DFT results

compound & system & functional & remark & result \\
\hline
one Ti atom on a free-standing octahedral (1T) TiS$_{2}$ monolayer missing one S atom from the upper face and a nearest S atom from the lower face & at its most stable site & r2SCAN+rVV10 & - & normal distance to the central plane of the 2D layer 0.54 angstrom; Bader charge of Ti 1.67 e; Hirshfeld moment on Ti 0.04 μ_B; N↑ − N↓ 0 μ_B; distance of closest approach between Ti and S atoms 2.31 angstrom; d(Ti-Ti)_min 2.69 angstrom \\
4H-SiC & H-C pair (H$_\text{i}$–C$_\text{Si}$), 4H polytype, charge -1, Cs symmetry, local vibrational mode: the 3rd highest of 3, a bend or wag of H across its bond to C & r2SCAN meta-GGA & - & fraction of the mode's kinetic energy localized on the defect's H atom 0.92; fraction of the mode's kinetic energy on one C atom 1.63 Å from the defect C atom 0.03; fraction of the mode's kinetic energy localized on the defect's C atom 0.02; polar angle θ of the displacement relative to c (defect H) 20 ° \\
gaseous WCl5(NCMe) & name: (acetonitrile)pentachlorotungsten & binary-encounter-Bethe (BEB) theory on Hartree-Fock orbitals with an ωB97M-V threshold & not checked against measurements; its ionization threshold is unsure; Hartree-Fock's electronic state may differ from DFT's & maximum total electron ionization cross section σ$_{max}$ 25.3 Å²; electron energy at the ionization cross section maximum 73 eV \\
unpassivated MgO(100) surface & etch step *MgF + HF(g) → *MgF-F + H (on 1 O) (HF splitting its H-F bond; once the site has reacted with 1 HF), in-plane cell area of 1.41 nm² & r2SCAN+rVV10 & - & E$_{HOMO}$ − E$_{vac}$ of the slab before reaction -5.99 eV; lowest unoccupied level of the slab relative to the vacuum level before reaction -1.85 eV \\
gas-phase dissociation AlMeF2 → AlF2 + CH3 & - & CCSD(T)//ωB97X-D3(BJ) & not checked against measurements & bond dissociation energy (BDE) at 0 K 3.62 eV \\
gas-phase dissociative electron attachment e⁻ + ZnMe(dmp) → ZnMe + dmp⁻ & dmp: 3-dimethylaminopropyl & PBE0-D3(BJ)//ωB97X-D3(BJ) & not checked against measurements & thermochemical threshold at 0 K 3.29 eV \\
isolated Li atom on suspended defect-free single-layer 2H-MoS$_{2}$, strained 4% biaxially in tension & - & RPBE on r2SCAN+rVV10 geometries & not checked against measurements; assumes that the spin changes freely & through-sheet diffusion barrier from where the atom lands 3.54 eV \\
SiF$_{2}$(CH$_{3}$)$_{2}$_ads on tungsten (110) & - & r2SCAN+rVV10//rev-vdW-DF2 & the same calculation in rev-vdW-DF2 missed its lab check on binding energies & harmonic Gibbs free energy of adsorption at 10 Pa and 200 °C 0.60 eV; harmonic Gibbs free energy of adsorption at 10 Pa and 300 °C 0.84 eV; harmonic Gibbs free energy of adsorption at 10 Pa and 400 °C 1.07 eV \\